Simulation summary

Formula	Symmetry	Theory	Onset of direct absorption at 1 per μm [eV]	Computed onset above band gap [eV]	Onset of direct absorption at 10 per μm [eV]	Direct absorption at 589 nm [per μm]	Efficiency of an ideal solar cell 0.5 μm thick by direct absorption [%]
C16H24MnN6O10S4	P-1	r²SCAN+rVV10 shifted to the HSE06 gap	3.48	0.01	4.33	0.00	0.8
VYRbCl₆	P3̄1c, #163	r²SCAN+U+rVV10 shifted to the HSE06 gap	4.33	0.17	6.88	0.00	0.0
RbCrS₂O₈	P3̄, #147	r²SCAN+U shifted to the HSE06 gap	5.06	0.05	5.31	0.00	0.0
FeSn(BO3)2	P-1	r²SCAN+U shifted to the HSE06 gap	4.45	1.43	5.77	0.00	0.4
UMgKCl₆	P3̄1c, #163	r²SCAN+U shifted to the HSE06 gap	3.27	0.00	3.60	0.00	2.4
ZnCs₃Cl₅	I4/mcm, #140	r²SCAN+rVV10 shifted to the HSE06 gap	6.00	0.12	7.04	0.00	0.0
Cs2AgSc3F12	R-3m	r²SCAN shifted to the HSE06 gap	6.11	0.59	8.79	0.00	0.0
Ca₄Mg₄O₁₇P₄F₃	C2, #5	r²SCAN shifted to the HSE06 gap	3.48	0.01	9.36	0.00	1.3